Crystal & System & Theory & Remark & Ground-state spin multiplicity \\
\hline
gaseous In(allyl)2⁺ & cation of: bis(allyl)indium & ωB97M-V//ωB97X-D3(BJ) & - & 1 \\
gaseous FeI(CO)⁻ & anion of: carbonyliodoiron & ωB97M-V//ωB97X-D3(BJ) & spin-contaminated & 3 \\
gaseous Ru(PF3)4⁺ & cation of: tetrakis(trifluorophosphine)ruthenium & ωB97M-V//ωB97X-D3(BJ) & - & 2 \\
gaseous In(CF3)2⁺ & cation of: bis(trifluoromethyl)indium & ωB97M-V//ωB97X-D3(BJ) & - & 1 \\